r2SCAN gives Au_Al (site 5 of 5) in Al3 Ti1 (I4/mmm, no. 139) (2.08% Au) a density of states N(E) averaged over approximately EF ± 0.4 eV of 0.380 states/eV per atom.
WC gives neutral V_As (site 1 of 2) in As3 In6 P2 Sb1 (P2/m, no. 10) (24-atom cell) a density of states N(E) averaged over approximately EF ± 0.4 eV of 0.407 states/eV per atom.
HSE06 gives Al_Ge (next to 2 Ge and 6 Sc) in Ge2 Sc1 (Cmcm, no. 63) (1 in 36) a density of states N(E) averaged over approximately EF ± 0.4 eV of 0.321 states/eV per atom.
HSE06 predicts that neutral H_i in Ag1 In1 Pd2 Sc4 (R-3m, no. 166) (32-atom cell) has a density of states N(E) averaged over approximately EF ± 0.4 eV of 0.509 states/eV per atom.